1. SrGeRuO5 (space group C2/c), bands: r2scan, kelvin: 600: r2SCAN+DMFT on the frontier bands at 600 K, paramagnetic single-axis long-lived local moment of the paramagnetic phase with the frontier bands treated in DMFT 1.9 μ_B
2. VO2 (space group Pca21, orthorhombic), bands: r2scan, kelvin: 600: r2SCAN+DMFT on the frontier bands at 600 K, paramagnetic single-axis long-lived local moment of the paramagnetic phase with the frontier bands treated in DMFT 1 μ_B